First-principles data

Ti3MoGa2 in P2/m
functional: r2SCAN+SOC
density of states within about 0.4 eV of the Fermi level: 0.507 states/eV per atom